Sm(HCO2)3 (R3m) by r2SCAN+rVV10 → ρ_calc 3.74 g/cc, energy relative to competing phases 113 meV atom⁻¹
Pb2Ti4O9F2 (C2/m) by r2SCAN → ρ_calc 6.18 g/cc, energy relative to competing phases -4 meV atom⁻¹, atomisation energy per atom 6.01 eV/atom
sodium cadmium indium bromide (NaCdInBr4) (Pnma) by r2SCAN → ρ_calc 4.48 g/cc, energy relative to competing phases 12 meV atom⁻¹, atomisation energy per atom 2.59 eV/atom
Nb2Mo2Al (R-3m) by r2SCAN → ρ_calc 8.12 g/cc, energy relative to competing phases 100 meV atom⁻¹, atomisation energy per atom 5.68 eV/atom, DOS at EF 0.83 per eV per atom
tin tantalum fluoride (Sn2TaF9) (P-3m1) by r2SCAN+rVV10 → ρ_calc 4.79 g/cc, energy relative to competing phases 24 meV atom⁻¹, atomisation energy per atom 4.91 eV/atom
cesium lanthanum gold antimonide (CsLaAu2Sb2) (P63/mmc) by r2SCAN → ρ_calc 7.83 g/cc, energy relative to competing phases -21 meV atom⁻¹, atomisation energy per atom 3.64 eV/atom, DOS at EF 0.16 per eV per atom
lanthanum aluminum iridium oxide (La2AlIrO6) (P21/c) by r2SCAN → ρ_calc 8.33 g/cc, energy relative to competing phases 53 meV atom⁻¹, atomisation energy per atom 6.47 eV/atom
platinum vanadium oxide (PtV2O6) (P-1) by r2SCAN → ρ_calc 6.19 g/cc, energy relative to competing phases 30 meV atom⁻¹, atomisation energy per atom 5.57 eV/atom
alpha-O7V2Zn2 by r2SCAN+rVV10 → ρ_calc 4.05 g/cc, energy relative to competing phases 1 meV atom⁻¹, atomisation energy per atom 5.28 eV/atom
gallium tantalum oxide (GaTaO4) (Cmmm) by r2SCAN → ρ_calc 8.01 g/cc, atomisation energy per atom 6.35 eV/atom
C9CsNb12O6Ta6 (P-31m) by r2SCAN → ρ_calc 8.42 g/cc, energy relative to competing phases 41 meV atom⁻¹, atomisation energy per atom 7.45 eV/atom, DOS at EF 0.26 per eV per atom
Al4B32BaGe2TiW29 (Cm) by r2SCAN → ρ_calc 13.07 g/cc, energy relative to competing phases 26 meV atom⁻¹, atomisation energy per atom 7.03 eV/atom, DOS at EF 0.28 per eV per atom